NiGa2 (I4/mmm) by r²SCAN → incompressibility 123 GPa
hexagonal La3AuGeS7 (P63, No. 173) by r²SCAN → incompressibility 66 GPa
tetragonal intermetallic Ta3PdAu (I4mm, No. 107) by r²SCAN → incompressibility 212 GPa
tetragonal scandium manganese iron germanide ScMnFeGe2 (I-4m2, No. 119) by r²SCAN → incompressibility 96 GPa
ScCuIn (P-62m) by r²SCAN → incompressibility 94 GPa
Ba4InTe5 (I4) by r²SCAN+rVV10 → incompressibility 31 GPa
orthorhombic intermetallic TiNiRhAu (Pmmm, No. 47) by r²SCAN → incompressibility 213 GPa
hexagonal vanadium ruthenium boride VRuB (P-62m, No. 189) by r²SCAN → incompressibility 295 GPa
trigonal strontium nickel tin silicide Sr2Ni4SnSi (P-3m1, No. 164) by r²SCAN → incompressibility 76 GPa
orthorhombic intermetallic La2Mg4PtAg (Amm2, No. 38) by r²SCAN → incompressibility 55 GPa
monoclinic AgMg(SeO3)2 (C2/m, No. 12) by r²SCAN → incompressibility 52 GPa
In(TeO3)Br (P21/c) by r²SCAN+rVV10 → incompressibility 42 GPa